compound & case & theory & remark & adsorption energy relative to that on the clean surface (positive = destabilized) [eV] \\
\hline
CH$_{3}$CH$_{2}$O adsorbed on the (111) surface of Ir precovered with 2.5 Me-amd per nm² & 1.61 nm² cell, Me-amd: N,N'-dimethylacetamidinate & r²SCAN+rVV10//rev-vdW-DF2 & the same calculation in rev-vdW-DF2 missed its lab check on clean surfaces; the clean surface's cell may differ in width & 0.12 \\
atomic O adsorbed on Ru(10-15) precovered with 0.6 cymene per nm² & 1.69 nm² cell, cymene: p-cymene & rev-vdW-DF2 & this method missed its lab check on clean surfaces; the search may have missed a lower arrangement of the layer; the clean surface's cell may differ in width & -0.03 \\
MoCp(CO)2(NO) adsorbed on Mo(321) precovered with 10.8 O per nm² & 1.67 nm² cell & rev-vdW-DF2 & this method missed its lab check on clean surfaces; it may split as it lands & 3.19 \\
Cu(P(CH3)3)(acac) adsorbed on Al-terminated θ-CuAl2(001) precovered with 21.9 Cu per nm² & 1.83 nm² cell, acac: acetylacetonate & RPBE//rev-vdW-DF2 & the same calculation in rev-vdW-DF2 missed its lab check on clean surfaces; the surface itself rearranges; a bond is so stretched that an adsorbate may be little more than its pieces; the layer rearranges into a lower form than its reference; an adsorbed state may be short-lived; it may split as it lands; the layer is metastable; the clean surface was searched harder than the layer & 1.23 \\